Calculated properties

α-cristobalite SiO2(101) with 4.9 single silanols per nm², band of the O-H stretch of hydrogen-bonded OH bonded to Si (one mode per cell) at the reacting site before the step O-HfCl3* + H2Se → O-HfCl2(SeH)* + HCl (earlier: HfCl4 binds at O-H and loses Cl as HCl), 1.6 nm² cell by r2SCAN+rVV10 (remark: such values missed their lab check in r2SCAN+rVV10) → harm. freq. 3634 1/cm, harmonic frequency ω of the deuterated analog (D for H) 2647 1/cm
Hf/N-terminated HfN(100) with adsorbed Hf(NH2)(HF)F3 by r2SCAN+rVV10//rev-vdW-DF2 (remark: the same calculation in rev-vdW-DF2 missed its lab check; some starts fell apart, so it may be short-lived) → E_form using solid Hf and HF, NH3 and H2 gases as references -10.43 eV
bare wurtzite ZnO(10-10) surface, B atom (in BCl2; bonded to 2 Cl, and to O of the surface) of reacted BCl3 (split into BCl2 (on O and Zn) and Cl (on Zn)), at a coverage of 0.75/nm² by r2SCAN on r2SCAN+rVV10 geometries (remark: other products may be lower) → ground-state QTAIM charge of B 2.16 e
hydroxylated (001) face of monoclinic-phase HfO2 with bridge-bonded OH at an areal density of 7.6 nm⁻², band of the bend of OH bonded to two Hf (the 3rd highest in wavenumber of 4 such; 3 modes per cell) at the reacting site after the step O-H* + MoO2Cl2 → O-MoO2Cl* + HCl, cell area 1.1 nm² by rev-vdW-DF2 (remark: such values missed their lab check in r2SCAN+rVV10; the product may have lower forms) → intensity-weighted mean harmonic frequency 766 1/cm
wurtzite CdS in P63mc, rhenium incorporated on the cadmium sublattice (Re_Cd), Δμ_Re = 0 eV, Δμ_Cd = 0 eV, relative to the elemental phases by r2SCAN+rVV10 with HSE06 band edges (remark: an unsure finite-size correction; not checked against measurements) → defect formation energy ΔHD,q (q = +4, EF = EV) 1.55 eV, defect formation energy ΔHD,q (q = +3, EF = EV) 0.89 eV
SrTiO3 glass, reaction Ti-O + NH3 → Ti-NH2 + H-O of one molecule with one Ti-O bond, at one 1.92 Å bond picked as typical, with the attacked Ti bonded to 5 O, and the leaving O to 3 Ti and 2 Sr at angles of 84°, 92°, 102° and 114° to the bond by r2SCAN+rVV10 (remark: this method missed its lab check on reaction energies; a learned potential made the glass; other bonds change too; the search is unsure in glasses with a metal; the attacked bond doesn't fully break) → Gibbs energy of reaction ΔrG (25 °C, all partial pressures 1 bar) 1.68 eV, Gibbs energy of reaction ΔrG (400 °C, all partial pressures 1 bar) 2.33 eV, Gibbs energy of reaction ΔrG (900 °C, all partial pressures 1 bar) 3.16 eV
fluorinated monoclinic ZrO2(001), with 7.5 bridging F per nm², after replacing 2.8 O per nm² by 2 F each, 1.07 nm² surface cell by HSE06//r2SCAN+rVV10 (remark: a rebuilt layer, which a real surface needn't reach) → modification-induced vacuum level shift, measured against the potential deep inside the slab 1.00 eV
diffusion of the pair of substitutional Mo and a vacancy on Si sites along the (110) twin boundary in MnP-type NiSi by r2SCAN (remark: not checked against measurements; a path might leave an antisite behind) → Em along [001] 1.94 eV, Em along [1-10] 1.94 eV, lowest activation energy for migration along the boundary minus that in the bulk 0.62 eV, migration barrier in the easiest direction minus the bulk's, plus the segregation energy -1.29 eV
AlN, sulfur-sulfur pair (S_N–S_N), charge -1, spin 1/2, about Cs symmetry, nucleus: Al with 4 N at 1.86 to 1.89 Å, 4.96 Å from the atom with the most spin, mean of 2 alike by HSE06 → quadrupole coupling constant CQ(²⁷Al) -1.84 MHz, asymmetry parameter η 0.45, net spin within the atom's Voronoi cell 0.009 electrons, PAW-sphere s spin population of the atom 0.004 electrons, net p-electron spin within the atom's projector augmented-wave sphere 0.003 electrons, integrated d spin density inside the atomic PAW sphere 0.001 electrons
rhombohedral AlLaO3, interstitial gallium diffusion, path: the lowest for long-range travel, charge +1 by r2SCAN (remark: not checked against measurements) → migration barrier Em 1.05 eV
hydroxyl-terminated α-Al2O3(0001) at a bridging OH coverage of 15.3 nm⁻², O atom (in C5O5W; bonded to C; 5.6 Å above the adsorbate-free surface's top heavy atom) of the adsorbed product of the step W(CO)6 → W(CO)5* + CO, at a coverage of 0.73/nm² by r2SCAN+rVV10 (remark: the product may have lower forms) → oxygen–carbon bond length 1.15 angstrom
amorphous In3GaZn2O8 with an amorphous Al2O3 overlayer, In vacancy with added H (charge 0; 1.7 Å into the amorphous In3GaZn2O8 from the interface; nearest its centre are H at 0.6 Å, O at 1.4 Å and O at 1.6 Å) in a stack by PBEsol on HSE06 geometries (remark: atoms' shifts narrowly missed their lab check; one small model of the interface) → initial-state O 1s binding energy shift due to the defect, for a single atom 1.4 Å from the defect centre 0.60 eV, initial-state O 1s binding energy shift due to the defect, for a single atom 1.6 Å from the defect centre 1.68 eV, initial-state O 1s binding energy shift due to the defect, for a single atom 2.1 Å from the defect centre 0.94 eV, initial-state O 1s binding energy shift due to the defect, for a single atom 2.5 Å from the defect centre -0.81 eV, initial-state O 1s binding energy shift due to the defect, for a single atom 2.6 Å from the defect centre -0.60 eV, initial-state In 3d binding energy shift due to the defect, for a single atom 2.7 Å from the defect centre -0.03 eV
GaP, magnesium-vacancy pair (Mg_Ga–v_P), charge -3, spin 1/2, about Cs symmetry, nucleus: Ga with 3 P at 2.42 to 2.51 Å and 1 Mg at 2.95 Å, with the most spin, mean of 2 alike by DD-PBE0 on HSE06 geometries → net spin within the atom's Voronoi cell 0.196 electrons
GaN, boron-lithium pair (B_Ga–Li_Ga), μ_tot(q = -1) = 1 μB, μ_tot(q = -2) = 0 μB by HSE06 → (2−/−) CTL above the VBM 1.39 eV, (2−/−) CTL below the CBM 1.82 eV
metathesis reaction SnH2Cl2 + BH3 → SnH3Cl + BH2Cl in the gas phase by transition-state theory with Eckart tunneling on ωB97M-V//ωB97X-D3(BJ) (remark: not checked against measurements; overstated, as the saddle lies below the reactants) → log10 rate constant (cm3 molecule-1 s-1, 100 °C, high-P limit) -14.1, log10 rate constant (cm3 molecule-1 s-1, 200 °C, high-P limit) -13.9, log10 rate constant (cm3 molecule-1 s-1, 300 °C, high-P limit) -13.7, log10 rate constant (cm3 molecule-1 s-1, 400 °C, high-P limit) -13.6
Al3Ni2 in P-3m1, interstitial argon diffusion, maximum over directions in the (001) plane, p(Ar) = 1 bar, assuming infinite dilution and no compound formation by RPBE + harmonic transition-state theory on rescaled r2SCAN geometries and vibrations (remark: not checked against measurements; one saddle of the network is mostly a move of host atoms, with an assumed prefactor; reaching this path from the most stable site may cost more) → log10 permeability in atoms/(m·s) at 100 °C -87.5, log10 permeability in atoms/(m·s) at 400 °C -41.7, log10 permeability in atoms/(m·s) at 800 °C -20.4
the reaction Rh(acac)(cod)* → Rh(CH3C(O)CHC(CH2)O)(cod)* + H* on Rh(211) precovered with 1.1 acac per nm², 1.78 nm² cell, acac: acetylacetonate, cod: 1,5-cyclooctadiene by RPBE//rev-vdW-DF2 (remark: the clean surface was searched harder than the layer) → ETS(covered) − ETS(clean), both relative to the gas phase 0.43 eV
amorphous ternary oxide containing indium and gallium in a mole ratio of 1 to 5, Ga atom (bonded to 5 O; 3.86 Å from the defect) at an O vacancy (charge 0; the missing O was bonded to 1 In and 2 Ga; nearest metals Ga at 1.4 Å, In at 2.0 Å, Ga at 2.7 Å, Ga at 2.9 Å and Ga at 3.3 Å) by r2SCAN (remark: such values missed their lab check; a learned potential made the glass) → ⁷¹Ga QCC (C_Q) -7.0 MHz, electric field gradient asymmetry parameter 0.74
ordered Ga0.875Al0.125As in F-43m, interstitial titanium (Ti_i), ordered alloy by HSE06 (remark: a lower state may be missing; this method missed its lab check on levels) → zero-phonon line for electron capture in charge state +2 0.88 eV, Franck-Condon shift dFC for capture of an electron by a center of charge +2 0.13 eV, mean energy of the phonons coupled to electron capture by a center of charge +2 25 meV, lower bound on the Huang–Rhys factor S for electron capture in charge state +2 5.1, classical barrier for nonradiative electron capture in the +2 charge state 1.09 eV, PL band maximum ħω_max for radiative capture of a CBM electron in charge state +2 0.75 eV
W in Pm-3n, interstitial rhodium diffusion by PBEsol on r2SCAN geometries (remark: the same calculation in r2SCAN missed its lab check) → maximum saddle-point energy along the path, referenced to the guest atom on a substitutional site 7.17 eV
Si-O bond breaking by H3PO4(aq) in SiO2 modeled as a Si(OH)2F-OSiH3 cluster, no additional explicit H2O molecules, 1 mol/L etchant, associative route by LC-ωPBE-D3(BJ)/SMD//B3LYP-D4 (remark: this method missed its lab check) → Gibbs energy of activation at 25 °C taken as the largest increase from the reactants or any preceding minimum 55.7 kJ mol⁻¹, base-10 logarithm of the per-bond Eyring rate in s⁻¹ at 25 °C and an etchant concentration of 1 mol L⁻¹ 3.0
polar orthorhombic HfO2 (space group Pca2_1) with 6.25% of the cations replaced by Y and 6.25% by Nb, (001) thin film, in-plane biaxial strain +2%, one Hf28Y2Nb2O64 quasirandom supercell, homogeneous ferroelectric switching along the Pbcm path in which O²⁻ penetrates the cation planes by r2SCAN (remark: not checked against measurements) → barrier height for polarization switching 184.3 meV per formula unit, relative energy of the reversed state (initial state = 0, dopants not redistributed) 1.4 meV per formula unit, switched charge density along c divided by two (Ps) 74.0 μC/cm²
amorphous In-Ga oxide (In:Ga = 3:1), O atom (bonded to 2 In and 1 Ga; to 3 In and 1 Ga without the defect; 3.00 Å from the defect) at interstitial H (charge -1; as a hydroxyl; nearest metals Ga at 2.3 Å, Ga at 2.4 Å, In at 2.8 Å, In at 3.0 Å and In at 3.1 Å) by r2SCAN (remark: such values missed their lab check; a learned potential made the glass; it may ionize in a larger cell; metals trap two of the electrons, and in HSE06 such forms are almost never as stable as charge +1) → C_Q(¹⁷O) 3.17 MHz, electric field gradient asymmetry parameter 0.63
amorphous ternary oxide containing indium and zinc in a mole ratio of 2 to 1, In atom (with a share of the trapped electrons; neighbours O at 2.13, 2.27, 2.28, 2.34 and 2.43 Å; nearest metal In at 2.88 Å; 1.66 Å from the defect) at an O vacancy (charge 0; the missing O was bonded to 3 In; nearest metals In at 1.3 Å, In at 1.7 Å, In at 3.4 Å, Zn at 3.5 Å and In at 3.5 Å) by r2SCAN (remark: not checked against measurements; a learned potential made the glass; the structure isn't a minimum in HSE06; it may ionize in a larger cell; includes a lasting rearrangement of the glass; with the core hole its sign may differ) → initial-state In 1s core-level binding energy shift relative to the In average in the defect-free film 0.04 eV, In 1s binding energy shift in the initial-state approximation, relative to the same atom without the defect 0.12 eV
reaction Ru(cymene)(chd)* → Ru(cyclo[C(C(CH3)2)CHCHC(CH3)CHCH])(chd)* + H* on Ru(10-11), chd: 1,3-cyclohexadiene, cymene: p-cymene by harmonic transition-state theory on RPBE//rev-vdW-DF2 (remark: an adsorbate's ring lies on the surface, and has nearly left its metal) → common logarithm of the rate constant of the back reaction in s⁻¹ per site, at 300 °C and unit coverages -11.2
MeOH adsorbed on bare NiO(100), coverage 0.73 per nm², intact by r2SCAN+rVV10 (remark: no Hubbard U) → adsorbate charge state from Bader charge analysis (net charge, electron gain negative) 0.03 e, adsorption-induced vacuum level shift -0.38 eV, absolute Hirshfeld spin moment of the adsorbate 0.03 Bohr magnetons
Cr monomer on Ti(0001) by transition-state theory on r2SCAN+rVV10 with PBEsol's prefactor (remark: this method missed its lab check on barriers; only a scale, as the barrier is under 3 kT) → surface-diffusion hop rate per path, lowest-barrier direction, 25 °C 1.4e+12 s⁻¹, surface-diffusion hop rate per path, lowest-barrier direction, 100 °C 1.5e+12 s⁻¹, surface-diffusion hop rate per path, lowest-barrier direction, 250 °C 1.7e+12 s⁻¹, surface-diffusion hop rate per path, lowest-barrier direction, 400 °C 1.7e+12 s⁻¹
gas-phase dissociation Mg(NHMe)(NEtMe)⁺ → Mg(NEtMe) + NHMe⁺ (rearranged) by ωB97M-V//ωB97X-D3(BJ) (remark: not checked against measurements) → reaction energy for dissociation at 0 K 2.11 eV
initially unpassivated 4H-SiC(11-20) with 11.2 nm⁻² adsorbed H, removal of one surface atom as SiH(g), 1.07 nm² surface cell by r2SCAN+rVV10 (remark: not checked against measurements; an upper bound) → ΔE_rem (minimum over sites found, any ligands supplied by the surface) 9.73 eV
CNTi2 in I41/amd, zirconium diffusing by the vacancy mechanism, ordered compound, not a random alloy, X_Ti–V_Ti pair (X = migrating atom) by RPBE on r2SCAN geometries (remark: not checked against measurements) → solute–vacancy binding energy (positive = attractive) 0.13 eV
surface-bound O atom on the Si-terminated TaSi2(10-12) slab, 10 O adatoms per cell (9.8 nm⁻²), the most weakly bound one in its preferred site while the rest remain adsorbed by rev-vdW-DF2 (remark: metastable, as a structure with one of the layer's atoms under the surface lies lower) → max. host atom displacement (combined effect of all O in the cell) 1.07 angstrom, lattice distortion energy of the host per cell, induced by all O atoms together 5.43 eV
the aqueous cleavage of the V-O bond of VO(OH)2-OVO(OH)2 (a cluster model of V2O5) by H2O2 (keeping its O-O bond), 3 further explicit waters, etchant at 1 mol/L, a path on which the metal first binds the new group by LC-ωPBE-D3(BJ)/SMD//B3LYP-D4 (remark: this method missed its lab check; includes the metal's uptake of water; the metal may hold too few waters; forms with a further bridge, which can be much lower, were left out) → Gibbs free energy at 25 °C of the 3rd intermediate (bond uncleaved, newly coordinated non-aqua ligand on the metal) minus that of the isolated reactants -6.5 kJ mol⁻¹, free energy of the V–O bond-breaking transition state TS4 relative to the isolated reactants at 25 °C 34.0 kJ mol⁻¹